{"formula": "MgHgGe2P4", "sg": "I-4", "xc": "DFT-PBEsol", "elastic Debye temperature θ_D [K]": 320.5}
{"formula": "InAl6P6As", "sg": "R3m", "xc": "revPBE0", "elastic Debye temperature θ_D [K]": 476.7}
{"formula": "GeSi3", "sg": "Fmm2", "xc": "PET-OMAD-S (machine-learned potential)", "elastic Debye temperature θ_D [K]": 397.4}
{"formula": "La2W4Pb2SiGeC2", "sg": "I4mm", "xc": "MACE-MPA-0 (machine-learned potential)", "elastic Debye temperature θ_D [K]": 302.6}
{"formula": "In5AlP4As2", "sg": "P3m1", "xc": "DFT-PBEsol", "elastic Debye temperature θ_D [K]": 290.7}
{"formula": "TiPdZn2", "sg": "Pmmn", "xc": "DFT-PBEsol", "elastic Debye temperature θ_D [K]": 355.0}
{"formula": "Sr2PtCu", "sg": "R3m", "xc": "DFT (r2SCAN)", "elastic Debye temperature θ_D [K]": 148.0}
{"formula": "Co2SnPb3", "sg": "Fmm2", "xc": "PET-OMat-S (machine-learned potential)", "elastic Debye temperature θ_D [K]": 193.6}
{"formula": "RbHI2", "sg": "I4/mcm", "xc": "PBEsol+D3(BJ)", "elastic Debye temperature θ_D [K]": 110.9}
{"formula": "HfNb2", "sg": "Cmmm", "xc": "DFT-PBEsol", "elastic Debye temperature θ_D [K]": 261.4}
{"formula": "InAlB2As4", "sg": "Pmm2", "xc": "PET-OMat-S (machine-learned potential)", "elastic Debye temperature θ_D [K]": 384.5}
{"formula": "InGa3AlP5", "sg": "Imm2", "xc": "PET-OMat-S (machine-learned potential)", "elastic Debye temperature θ_D [K]": 399.2}
{"formula": "Hf5NbPd2", "sg": "I4/mmm", "xc": "SevenNet-l3i5 (machine-learned potential)", "elastic Debye temperature θ_D [K]": 173.1}
{"formula": "Sc4GaPS2", "sg": "P2/m", "xc": "DFT-PBEsol", "elastic Debye temperature θ_D [K]": 461.5}
{"formula": "La3Y2LuSb3As3", "sg": "Cm", "xc": "DFT-PBEsol", "elastic Debye temperature θ_D [K]": 260.7}
{"formula": "Au2AlAsS4", "sg": "P1", "xc": "MACE-MPA-0+D3(BJ) (machine-learned potential)", "elastic Debye temperature θ_D [K]": 154.2}
{"formula": "Sc2RhPt", "sg": "P4/mmm", "xc": "DFT-PBEsol", "elastic Debye temperature θ_D [K]": 266.0}
{"formula": "KSnSb", "sg": "R3m", "xc": "DFT-PBEsol", "elastic Debye temperature θ_D [K]": 183.8}
{"formula": "SrAg2Se2", "sg": "I4/mmm", "xc": "SevenNet-0 (machine-learned potential)", "elastic Debye temperature θ_D [K]": 160.3}
{"formula": "Al6P2As3Sb", "sg": "Pmm2", "xc": "PET-OMAD-S+D3(BJ) (machine-learned potential)", "elastic Debye temperature θ_D [K]": 374.7}
{"formula": "CuMg2As2O8", "sg": "P-1", "xc": "DFT-PBEsol", "elastic Debye temperature θ_D [K]": 437.7}
{"formula": "Zr4CN3", "sg": "Amm2", "xc": "DFT-PBEsol", "elastic Debye temperature θ_D [K]": 544.9}
{"formula": "KBaBiI6", "sg": "P312", "xc": "WC", "elastic Debye temperature θ_D [K]": 69.04}
{"formula": "FrLuTe2", "sg": "P63/mmc", "xc": "HISS", "elastic Debye temperature θ_D [K]": 157.6}